- Pb2GaVO6 (P4/mmm, No. 123), at 8 GPa: PBE cell volume per atom 11.5 Å³/atom
- NbSiC2 (P3m1, No. 156), P3m1 order with 12% unlike pairs: PET-OMAD-S (machine-learned potential) cell volume per atom 12.2 Å³/atom